Formula, Symmetry, Functional, Result
rhombohedral Li₃Fe₂(PO₄)₃, -, r²SCAN+U shifted to the HSE06 gap, static refractive index n(0) 1.72; ion-clamped dielectric constant 2.97; index of refraction n for 589 nm light 1.76; long-wavelength Δn 0.003; optical birefringence at 589 nm 0.003; ν_d 22
monoclinic SrRhBi, "P2₁/m, No. 11", r²SCAN+rVV10, volume per atom 29.4 Å³/atom
triclinic C₁₁H₁₆N₂O₆Zn, "P1, No. 1", r²SCAN+rVV10, energy offset between the first and second valence bands 0.10 eV
cubic TiMo₂Al, "F-43m, No. 216", r2SCAN, bulk modulus B 193 GPa
K2CrMoN4, P1, r2SCAN, mean Bader effective charge Q_B of K 0.83 e; mean Bader effective charge Q_B of Cr 1.74 e; mean Bader effective charge Q_B of Mo 2.15 e; mean Bader effective charge Q_B of N -1.39 e
rhombohedral Ti₃MnCo₄, "R-3m, No. 166", r2SCAN, absorptive part of the interband relative permittivity at 0.5 eV 64; absorptive part of the interband relative permittivity at 0.75 eV 32; absorptive part of the interband relative permittivity at 1 eV 17; absorptive part of the interband relative permittivity at 1.25 eV 12; absorptive part of the interband relative permittivity at 1.5 eV 15; absorptive part of the interband relative permittivity at 2 eV 23
rhombohedral SrCa₂YAu₄, "R-3m, No. 166", r2SCAN, reflectivity for light of wavelength 450 nm 34 %; reflectivity for light of wavelength 550 nm 40 %; reflectivity for light of wavelength 633 nm 64 %; reflectivity for light of wavelength 650 nm 67 %
Sr2InSbTe5, Cmc21, r²SCAN+rVV10, computed lowest direct bandgap including spin-orbit interaction 1.06 eV